Computed values

## theta-aluminium oxide, nitrogen-hafnium pair (N_O–Hf_Al), charge -1, spin 1/2, on the Al site with 6 O at a mean 1.93 Å and the O site with 4 Al at a mean 1.93 Å, about Cs symmetry, nucleus: Al with 6 O at 1.83 to 2.02 Å, 4.44 Å from the atom with the most spin
r2SCAN on HSE06 geometries results
remark: the isotropic part lacks core polarization
a_iso(²⁷Al): 42.0 MHz
²⁷Al anisotropic hyperfine constant b (A∥ = a + 2b): 1.72 MHz

## w-aluminum nitride, osmium atom occupying an aluminum lattice site, charge 0, spin 1/2, about Cs symmetry, nucleus: Al with 4 N at 1.88 to 1.90 Å, 3.15 Å from the atom with the most spin, mean of 2 alike
DD-PBE0 on HSE06 geometries results
remark: the isotropic part lacks core polarization
a_iso(²⁷Al): 18.6 MHz
²⁷Al anisotropic hyperfine constant b (A∥ = a + 2b): 1.08 MHz